compound  space group  method  result
TlAgBeF4  P21/m  r²SCAN with spin–orbit coupling  valence-band spin-splitting energy 0.00 meV; valence-band spin-splitting constant 0.00 eV Å; conduction band spin-splitting energy 0.00 meV; coefficient α of the linear-in-k spin splitting in the conduction band 0.00 eV Å
LiBa4W2N7  P2/c  r²SCAN with spin–orbit coupling  valence-band spin-splitting energy 0.00 meV; valence-band spin-splitting constant 0.00 eV Å; conduction band spin-splitting energy 0.00 meV; coefficient α of the linear-in-k spin splitting in the conduction band 0.00 eV Å
rhombohedral Mg3B7O13F  R3c, #161  r²SCAN with spin–orbit coupling  valence-band spin-splitting energy 0.00 meV; conduction band spin-splitting energy 0.00 meV
KH7C3O3  C2/m  r²SCAN with spin–orbit coupling  valence-band spin-splitting energy 0.00 meV; valence-band spin-splitting constant 0.00 eV Å; conduction band spin-splitting energy 0.00 meV; coefficient α of the linear-in-k spin splitting in the conduction band 0.00 eV Å